Formula & Space group & Case & Theory & Remark & ¹⁷O HFC principal value A_ii (lowest in magnitude) [MHz] & ¹⁷O A-tensor eigenvalue of intermediate magnitude [MHz] & Principal component of A(¹⁷O) with the largest absolute value [MHz] & Core contribution to the ¹⁷O Fermi contact term [MHz] \\
\hline
monoclinic HfO2 & P2_1/c & Cu interstitial adjacent to substitutional Al on the Hf site, charge -1, spin 1/2, about C1 symmetry, nucleus: O with 4 Hf at 2.13 to 2.28 Å, 3.04 Å from the atom with the most spin & HSE06 hybrid DFT & this charge is never the stable one & -6.08 & -6.22 & -27.2 & 5.14 \\
alpha-Al2O3 & R-3c & Al vacancy adjacent to substitutional Ga on the Al site, charge 0, spin 3/2, about C1 symmetry, nucleus: O with 3 Al at 1.87 to 1.94 Å, 3.23 Å from the atom with the most spin & HSE06 hybrid DFT & a state with opposed spins is lower; the ground state is unsure & 24.3 & 24.4 & -97.5 & 34.0 \\